{"formula": "hydroxylated monoclinic ZrO2(-111), with 4.5 bridging OH per nm²", "case": "surface Zr atom (bonded to 6 O, and to N of the adsorbate; 1.2 Å below the adsorbate-free surface's top heavy atom) beside intact adsorbed SiMe3(NHSiMe3), coverage 0.75 per nm²", "xc": "PBEsol ΔSCF on r2SCAN+rVV10 geometries", "remark": "its lab check passed, but had no case like this; its calibration, in a metal, may not carry over; a bond of the surface opens; less sure for a transition metal in a compound", "Zr 3d5/2 BE (vs. E_vac of the adsorbate-free surface, one-point calibration to experiment) [eV]": 186.00}
{"formula": "dried amorphous SiO2, with strained, exposed Si and 1.4 free OH per nm²", "case": "Zr atom (bonded to 4 Cl, and to O of the surface) of intact adsorbed ZrCl4, coverage 0.69 per nm²", "xc": "HSE06 ΔSCF on r2SCAN+rVV10 geometries", "remark": "its lab check passed, but had no case like this; one small patch, and a learned potential made the glass; the surface is metastable, as it has a lower form; its calibration, in a metal, may not carry over; at best metastable, as a reacted form is lower; less sure for a transition metal in a compound", "Zr 3d5/2 BE (vs. E_vac of the adsorbate-free surface, one-point calibration to experiment) [eV]": 188.31}
{"formula": "Si(100)-(2×1) slab with one OH at the same end of every dimer in a row and one H at the opposite end", "case": "Zr atom (in C11H24N3Zr; bonded to 3 N and 5 C, and to O of the surface) of reacted ZrCp(NMe2)3 (turned into C11H24N3Zr (with H from the slab, on O)), 0.85 nm⁻² coverage", "xc": "PBEsol ΔSCF on r2SCAN+rVV10 geometries", "remark": "its lab check passed, but had no case like this; its calibration, in a metal, may not carry over; other products may be lower; less sure, as electrons probably drifted into a level that the hole pulls down; less sure for a transition metal in a compound", "Zr 3d5/2 BE (vs. E_vac of the adsorbate-free surface, one-point calibration to experiment) [eV]": 185.09}
{"formula": "amorphous HfO2 with 6.7 OH per nm²", "case": "Zr atom (bonded to 4 N, and to O of the surface) of intact adsorbed Zr(NMe2)4, coverage 0.84 per nm²", "xc": "PBEsol ΔSCF on r2SCAN+rVV10 geometries", "remark": "its lab check passed, but had no case like this; one small patch, and a learned potential made the glass; its calibration, in a metal, may not carry over; at best metastable, as a reacted form is lower; a bond of the surface opens; less sure for a transition metal in a compound", "Zr 3d5/2 BE (vs. E_vac of the adsorbate-free surface, one-point calibration to experiment) [eV]": 184.84}